Computed values

| Formula | Case | Theory | Remark | Result |
|---|---|---|---|---|
| α-cristobalite SiO$_2$ (101) with silanol number α$_{OH}$ = 4.9 nm⁻² (single silanols) | O atom (in C2H7HfO3Zn; bonded to H and Hf; accepting an H bond from O) of the adsorbed product of the step Hf-O-H* + ZnEt2 → Hf-O-ZnEt* + C2H6 (earlier: HfCl4 binds at O-H and loses Cl as HCl, then H2O replaces the grafted group's Cl with OH, releasing HCl (three times)), areal coverage of 0.61 per square nanometer | HSE06 ΔSCF on r²SCAN+rVV10 geometries | its lab check passed, but had no case like this; the product may have lower forms | binding energy E$_b$ of the oxygen 1s level with respect to the vacuum level of the surface without adsorbates (calibrated to one measured line) 537.71 eV; oxygen 1s core-electron binding energy shift (ΔCEBE) from the same level in the substrate -0.24 eV |
| gaseous AlMe3(PMe3) | name: trimethyl(trimethylphosphine)aluminium | ωB97X-D3(BJ) | - | net Hirshfeld charge on the Al atom 0.37 e; Hirshfeld charge on each CH3 ligand -0.24 e; Hirshfeld charge on the trimethylphosphine ligand 0.37 e |